gallium monophosphide (GaP), B replacing P (B_{P}), 1×10²⁰ cm⁻³ of defects in the -2 charge state, neglecting phonon-carrier scattering by r2SCAN + T-matrix and Boltzmann transport (remark: this method missed its lab check on dopants that give free carriers; the defect's scattering is probably a little low) → lattice thermal conductivity suppression (1 − κL/κL,0) at room temperature 21 %, excess thermal resistivity at room temperature 2.5 m K/kW
clean (010) surface of orthorhombic NiSi (Pnma, b < a and b < c), reaction aniline → NHPh* + H* (by N-H scission), surface cell area 1.13 nm² by r2SCAN+rVV10 (remark: this method missed its lab check on barriers; the slab has a lower form) → transition-state energy relative to the adsorbed state 1.00 eV, TS energy relative to separated reactants -1.29 eV
H-covered Si(100)-p(2×1) with all dimers doubly occupied (one H per dimer Si), surface Si atom (bonded to 3 Si, and to O and Ru of the adsorbate; 1.2 Å below the adsorbate-free surface's top heavy atom) beside reacted RuO4 (split into O2Ru (on Si) and 2 × O (on Si)), adsorbed at an areal density of 0.85/nm² by r2SCAN ΔSCF on r2SCAN+rVV10 geometries (remark: its lab check passed, but had no case like this; other products may be lower) → Si 2p3/2 core ionization energy (relative to the vacuum level of the surface with no adsorbate, calibrated using one experimental peak) 104.80 eV, Si 2p3/2 CLS relative to the substrate component 0.95 eV, initial-state component of the Si 2p3/2 binding energy shift with respect to the substrate line 0.73 eV, ΔBE_final(Si 2p3/2) vs. substrate peak 0.22 eV
one F atom replacing one O atom in amorphous In-Ga oxide (In:Ga atomic ratio 1:2), in place of an O atom that had three Ga nearest neighbors at 1.88, 1.91 and 1.95 Å by r2SCAN meta-GGA (remark: a learned potential made the glass; not checked against measurements; one site in one model) → energy change on filling the oxygen vacancy from ½F2 (charge 0 before and +1 after, Fermi level at the conduction band edge, negative if favourable) -4.95 eV, energy change on filling the oxygen vacancy from ½F2 (charge +2 before and +1 after, Fermi level at the conduction band edge, negative if favourable) -4.77 eV
a-In–Ga–Zn–O with cation ratio In:Ga:Zn = 1:1:2, Zn atom (bonded to 4 O; 3.39 Å from the defect) at interstitial H (charge -1; as H on metal; nearest metals Zn at 1.7 Å, In at 2.1 Å, Zn at 2.3 Å, Ga at 2.6 Å and In at 3.2 Å) by LAK on r2SCAN geometries (remark: such values missed their lab check; a learned potential made the glass; usually not the lowest form at this charge) → C_Q (e²qQ/h) of ⁶⁷Zn -7.8 MHz
alpha-aluminum(III) oxide (R-3c, rhombohedral), P replacing O (P_{O}), net spin moment: 0 μB for charge +3, 1 μB for charge +2, metastable defect configuration for charge +3 by HSE06 hybrid DFT (remark: it has rearranged away from the named sites; one charge is never the lowest (negative U); such barriers missed their lab check, and real ones can be far lower) → classical activation energy for electron capture at charge +3, from the CC diagram 1.31 eV, nonradiative electron capture barrier in the Marcus approximation, charge state +3 before capture 0.56 eV, classical h⁺ capture barrier (CCD curve crossing, q_initial = +2) 0.13 eV, Eb (Marcus), hole capture, q = +2 0.04 eV
an O vacancy in amorphous In-Ga-Zn oxide (In:Ga:Zn = 2:1:2), mean over O sites bonded to 3 In + 1 Ga by r2SCAN meta-GGA (remark: a learned potential made the glass; not checked against measurements) → energy relative to the average O site, charge +2 -0.10 eV
[Al(C4H2O4)(H2O)4]⁺(aq), octahedral, singlet, ligand bound by 2 carboxyl O; ligand, in any protonation state: maleate by B3LYP-D4/C-PCM with no outer waters → Al–O(carboxyl) bond length 1.820 Å, shortest aluminum–water bond length 1.942 Å, longest Al–OH2 bond length 1.952 Å
Sc-doped InGaZnO4 (R3m, 6.25% of In sites, 7.7×10²⁰ cm⁻³), crystal with separate Ga and Zn layers, neutral dopants in a periodic supercell, undoped r2SCAN lattice parameters, without SOC by r2SCAN meta-GGA (remark: not checked against measurements) → calculated undoped host band gap 1.746 eV, calculated eigenvalue gap between occupied and empty bands of the doped system on the k-mesh used 1.817 eV
TiSi2(001) (Strukturbericht C54, clean surface), surface Ti atom (bonded to 8 Si, and to Cl of the adsorbate; level with the adsorbate-free surface's top heavy atom; one of 2 alike) beside reacted TiCl4 (split into Cl3Ti (on Si and Ti) and Cl (on Ti)), adsorbed at an areal density of 0.64/nm² by RPBE ΔSCF on r2SCAN+rVV10 geometries (remark: its lab check passed, but had no case like this; the thin slab distorts; the surface is metastable, as it has a lower form; its calibration, in a metal, may not carry over; other products may be lower) → EB(Ti 2p3/2) (EF = 0, calibrated to one experimental line) 454.05 eV
β-ZrF4(100) slab, top Zr atom (originally bonded to 6 F) carrying 1 TMEDA (TMEDA = tetramethylethylenediamine), 1.54 nm² supercell by r2SCAN+rVV10 → Bader charge on Zr 2.82 e, total Bader charge on the ligands 0.30 e, Zr atom outward displacement 0.29 Å, bond length from the Zr atom to its nearest bonded surface atom 2.10 Å, Nb(Zr–surface), remaining 5
zinc-blende GaAs (F-43m), P on Ga's site, charge +1, spin 1/2, about C3v symmetry, nucleus: As with 1 P at 2.46 Å and 3 Ga at 2.48 to 2.49 Å, with the most spin, mean of 3 alike by r2SCAN on HSE06 geometries (remark: the isotropic part lacks core polarization; in a test radical the isotropic part was over 25% off the all-electron value) → A_iso(⁷⁵As) 244 MHz, ⁷⁵As anisotropic hyperfine constant b (A∥ = a + 2b) 50.6 MHz
the gas-phase reaction Rh(CH2CHCH2)(CO)2 → Rh(CO)2 + CH2CHCH2 by a collision-limit estimate on ωB97M(2)//PBE0-D3(BJ) with Lindemann falloff (remark: not checked against measurements) → log10 of the upper limit to the rate constant in s⁻¹ at 300 °C in 100 Pa of N2 -12.1
gas-phase dissociative electron attachment e⁻ + ZnEt(NCO) → ZnEt + NCO⁻ by CCSD(T)//ωB97X-D3(BJ) (remark: not checked against measurements) → thermodynamic energy threshold E_thr at 0 K 1.13 eV
wurtzite ZnO with Mg on 16.7% of the cation sites, (0001) film at -2% biaxial strain, one quasi-random Zn40Mg8O48 cell, uniform polarization reversal through the layered hexagonal structure by r2SCAN+rVV10 → transition-state cell volume normalized per cation site 22.26 Å^3, c/a at the transition state 1.618, calculated energy band gap (at the transition state) 1.68 eV
Cl adatom on Ir(111) already carrying 16.5 Si atoms/nm², supercell area of 1.03 nm² by rev-vdW-DF2 (remark: the layer has a lower arrangement that the search missed; the layer is metastable) → shortest Cl-Si distance (adsorbate Cl, surface Si) 2.07 Å
gas-phase dimer dissociation [GaI3]2 → 2 GaI3 by PBE0-D3(BJ)//ωB97X-D3(BJ) (remark: not checked against measurements) → 0 K bond dissociation energy 0.90 eV
2H-WS2 (P63/mmc), interstitial O, with the pure elements as reservoirs by r2SCAN+rVV10 with HSE06 band edges (remark: a lower state may be missing; not checked against measurements) → E_form (EF at midgap) -0.05 eV, q minimizing the formation energy E_f(q) at EF = Eg/2 above the VBM 0.00 e
methyl-terminated OSG (SiCOH) with Me/Si = 1.0 (Si22C22O33H66 cell), reaction Si-O + H2O → Si-OH + H-O of one molecule with one Si-O bond, product of attack on Si bonded to 3 O and 1 C at one representative 1.63 Å bond, displacing O bonded to 2 Si at 130° to that bond by r2SCAN+rVV10 (remark: the glass is a bond-switching model) → leaving-group distance d(Si–O_lg) at the attacked Si 3.05 Å, Si–O_mol distance at the attacked Si 1.65 Å, distance d(O–H) between the molecule's O and the H being transferred 1.85 Å, distance d(O–H) between the leaving and transferred atoms 0.98 Å
isolated neutral V–Sr atom pair, collision: head-on, energy: CM frame, electronic state: lowest found by scalar-relativistic r2SCAN (remark: not checked against measurements; r2SCAN's free V atom has a configuration that isn't the lowest in CCSD(T)) → distance of closest approach at 1 eV 2.031 Å, distance of closest approach at 3 eV 1.841 Å, distance of closest approach at 10 eV 1.586 Å, distance of closest approach at 30 eV 1.330 Å, distance of closest approach at 100 eV 1.048 Å, distance of closest approach at 300 eV 0.810 Å
methylated amorphous SiO2 (a model of SiOCH), with 2.8 Si-CH3 and 1.4 OH per nm², reaction O-H* + Ru(dmbd)(CO)3 → O-Ru(CO)3(dmbd·H)* (Ru(dmbd)(CO)3 = tricarbonyl(2,3-dimethylbutadiene)ruthenium), 1.45 nm² cell, gas at 10 Pa by transition-state theory on r2SCAN+rVV10 (remark: this method missed its lab check on sticking probabilities; a lower path may exist; one patch of a glass that a learned potential made; the product can fall back, so it assumes a further step that takes 1 s; the slab may have a lower form) → log10(r_net / s⁻¹) per site at 150 °C, competing reactions neglected -9.1, log10(r_net / s⁻¹) per site at 250 °C, competing reactions neglected -9.5, log10(r_net / s⁻¹) per site at 350 °C, competing reactions neglected -10.4, log10(r_net / s⁻¹) per site at 450 °C, competing reactions neglected -11.0
amorphous form of InGaZnO4, In atom (with a share of the trapped electrons; neighbours O at 2.06, 2.20 and 2.25 Å; nearest metal Zn at 2.48 Å; 4.01 Å from the defect) at interstitial H (charge -1; as a hydroxyl; nearest metals Zn at 2.2 Å, Zn at 2.4 Å, In at 2.8 Å, Ga at 2.9 Å and Zn at 3.1 Å) by HSE06 on r2SCAN geometries (remark: such values missed their lab check, which had only other elements; a learned potential made the glass; metals trap two of the electrons, and in HSE06 such forms are almost never as stable as charge +1; includes a lasting rearrangement of the glass) → ¹¹⁵In NQCC (C_Q) -444 MHz, quadrupolar asymmetry parameter ηQ 0.35
elementary step HBr(ads) + O(ads) → OH(ads) + Br(ads) on Mo(111) by rev-vdW-DF2 → Br-H bond length in the transition state (breaking bond) 1.46 Å, H-O bond length in the transition state (forming bond) 2.13 Å, imaginary frequency of the transition state (magnitude, rigid slab) 70 cm⁻¹, net Bader charge on the adsorbate in the activated complex -1.13 e, E_ZPE(TS) − E_ZPE(IS) 0.00 eV
amorphous ternary oxide containing indium and gallium in a mole ratio of 3 to 1, O atom (bonded to 2 In and 1 Ga at 1.89 to 2.19 Å), undefected host, quenched structure no. 4 by HSE06 on r2SCAN geometries (remark: such values missed their lab check; a learned potential made the glass) → ¹⁷O quadrupole coupling constant (C_Q) 2.63 MHz
amorphous ternary oxide containing gallium and zinc in a mole ratio of 1 to 2, H atom (neighbours Zn at 1.71 Å (which has 3 O), Zn at 1.72 Å (3 O); nearest O at 2.76 and 2.77 Å) at interstitial H (charge -1; as H on metal; nearest metals Zn at 1.7 Å, Zn at 1.7 Å, Zn at 2.8 Å, Ga at 2.8 Å and Zn at 3.1 Å) by HSE06 on r2SCAN geometries (remark: such values missed their lab check, which had only other elements; a learned potential made the glass; usually not the lowest form at this charge) → ²H QCC (C_Q) 0.059 MHz, quadrupolar asymmetry parameter ηQ 0.29
Al/Sc-terminated Al3Sc(111) with one Al atom 4.9 Å below the surface replaced by Sc by rev-vdW-DF2 (remark: this method missed its lab check on pure metals) → E_sub (Sc replacing Al, solid Sc and Al as references) 0.75 eV
gas-phase reaction GaMe2(OEt) → GaMe(OEt) + Me by ωB97M-V//PBE0-D3(BJ) (remark: not checked against measurements) → bond-breaking enthalpy at 298 K 314.7 kJ/mol, reaction Gibbs free energy at 298 K and 1 bar 267 kJ/mol, reaction Gibbs free energy at 500 K and 1 bar 233 kJ/mol, reaction Gibbs free energy at 700 K and 1 bar 199 kJ/mol
niobium tin carbide MAX phase, J ∥ [11-20] on (0001), single crystal, Fuchs-Sondheimer-type diffuse surfaces with p = 0 by r2SCAN + a Boltzmann size-effect model (remark: not checked against measurements; its bulk resistivity comes from a calculation that missed its lab check) → electrical resistivity as a 5 nm thin film at 295 K 19.5 μΩ-cm, electrical resistivity as a 10 nm thin film at 295 K 16.8 μΩ-cm, electrical resistivity as a 20 nm thin film at 295 K 15.4 μΩ-cm
Si-terminated ZrSi2(021) slab with Pt substituted at one Si site 0.4 Å below the surface, axes c < a < b, Pt relaxes off the site by r2SCAN+rVV10 on rescaled rev-vdW-DF2 geometries (remark: the same calculation in rev-vdW-DF2 missed its lab check on pure metals) → E_sub (Pt replacing Si, solid Pt and Si as references) -1.52 eV, energy change on moving the impurity to this site from an equivalent site 5.3 Å below the surface -1.43 eV
hydroxylated m-HfO2(-111) with terminal and bridging OH coverages of 2.3 and 2.3 nm⁻², F atom (bonded to N; one of 3 alike) of intact adsorbed NF3, adsorbed at an areal density of 0.76/nm² by r2SCAN ΔSCF on r2SCAN+rVV10 geometries (remark: its lab check passed, but had no case like this; at best metastable, as a reacted form is lower; less sure, as electrons probably drifted into a level that the hole pulls down) → F 1s core ionization energy (relative to the vacuum level of the surface with no adsorbate, calibrated using one experimental peak) 693.54 eV
pristine RuAl (110) facet, Cl atom (in Cl2Si; bonded to Si; one of 2 alike) of reacted Si2Cl6 (split into Cl3Si2 (on Ru) and 3 × Cl (on Al and Ru)), adsorbed at an areal density of 1.00/nm² by r2SCAN+rVV10 (remark: other products may be lower) → d(Cl–Si) 2.10 Å, z coordinate relative to the highest non-hydrogen atom of the slab without adsorbate 3.3 Å
the Σ25 (534)[11-2] symmetric tilt grain boundary in CsCl-type IrAl by r2SCAN meta-GGA (remark: not checked against measurements) → γGB 1.618 J/m^2, excess volume per area, ΔV/A 0.43 Å